With SevenNet-0 (machine-learned potential), we obtain for Sr2PdCdO4 (P4/mmm) a lowest zone-centre optic mode frequency (negative when imaginary) of -93.06 cm^-1.